{"compound": "gaseous SnF4(NCMe)", "system": "name: (acetonitrile)tetrafluorotin", "method": "binary-encounter-Bethe (BEB) theory on G0W0 levels//ωB97X-D3(BJ)", "remark": "not checked against measurements", "σ_ion (total, electron impact, 200 eV) [Å²]": 11.9, "σ_ion (total, electron impact, 500 eV) [Å²]": 7.61, "σ_ion (total, electron impact, 1000 eV) [Å²]": 4.77}
{"compound": "gaseous H2SO4", "system": "name: sulfuric acid", "method": "binary-encounter-Bethe (BEB) theory on G0W0 levels//ωB97X-D3(BJ)", "remark": "not checked against measurements", "σ_ion (total, electron impact, 200 eV) [Å²]": 7.91, "σ_ion (total, electron impact, 500 eV) [Å²]": 5.00, "σ_ion (total, electron impact, 1000 eV) [Å²]": 3.12}
{"compound": "gaseous Ge(OH)4", "system": "name: tetrahydroxygermane", "method": "binary-encounter-Bethe (BEB) theory on G0W0 levels//ωB97X-D3(BJ)", "remark": "not checked against measurements", "σ_ion (total, electron impact, 200 eV) [Å²]": 9.02, "σ_ion (total, electron impact, 500 eV) [Å²]": 5.59, "σ_ion (total, electron impact, 1000 eV) [Å²]": 3.46}
{"compound": "gaseous InF3(NHMe2)", "system": "name: (dimethylamine)trifluoroindium", "method": "binary-encounter-Bethe (BEB) theory on G0W0 levels//ωB97X-D3(BJ)", "remark": "not checked against measurements", "σ_ion (total, electron impact, 200 eV) [Å²]": 13.5, "σ_ion (total, electron impact, 500 eV) [Å²]": 8.65, "σ_ion (total, electron impact, 1000 eV) [Å²]": 5.44}
{"compound": "gaseous C2F5Cl", "system": "name: chloropentafluoroethane", "method": "binary-encounter-Bethe (BEB) theory on G0W0 levels//ωB97X-D3(BJ)", "remark": "not checked against measurements", "σ_ion (total, electron impact, 200 eV) [Å²]": 10.3, "σ_ion (total, electron impact, 500 eV) [Å²]": 6.73, "σ_ion (total, electron impact, 1000 eV) [Å²]": 4.26}